First-principles data

monoclinic AlGaLi2O4 [C2/m], +1% biaxial strain in the (001) plane / DFT (PBEsol) / volume 8.7 Å³/atom
trigonal AlGa2P3 [P3m1] / DFT (PBE) / volume 20.9 Å³/atom
TiNbAlC [P-3m1] / r2SCAN meta-GGA / volume 14.2 Å³/atom
monoclinic AgLaSeTe [P21/c] / DFT (PBE) / volume 27.1 Å³/atom